| Formula | System | Theory | Remark | P-Ge distance at the transition state (a bond that the reaction forms) [Å] | H-Cl distance at the transition state (a bond that the reaction forms) [Å] | P-H distance at the transition state (a bond that the reaction breaks) [Å] | Ge-Cl distance at the transition state (a bond that the reaction breaks) [Å] | Lower bound on the transition state's imaginary frequency [cm-1] |
|---|---|---|---|---|---|---|---|---|
| Ge(110)-Cl surface | reaction PH3(g) + Cl* → PH2* + HCl(g) (exchange with a surface group; the two bonds swap partners) at a surface Ge atom, in-plane supercell area 1.36 nm² | r2SCAN+rVV10 | includes the strain of a crowded layer | 2.36 | 1.37 | 1.87 | 3.30 | 104 |